DFT (r2SCAN) run on O vacancy with added F near the amorphous HfO2/amorphous InGa3Zn2O8 interface, 1.4 Å into the amorphous InGa3Zn2O8 from interface 1 (remark: one site in one model; includes a wider rearrangement of the stack; a lower state of another sort isn't counted; a lower structure may be missing; not checked against measurements) finished: energy to release F to an interstitial site 5.4 Å into amorphous InGa3Zn2O8, Fermi level at the VBM of amorphous InGa3Zn2O8 = 0.53 eV